| Formula | Space group | Theory | Formation energy from the elements [eV per atom] |
|---|---|---|---|
| AlAuNi2 | P4/mmm | r2SCAN meta-GGA | -0.33 |